Computed values

A (1 1 0)-oriented surface of tetragonal CoPt4 (#87) (4.3 Å film) was studied in HSE06 (remark: doubtful: it includes the strain energy of another functional's geometry), where its surface energy per unit area equals 2.29 J m⁻².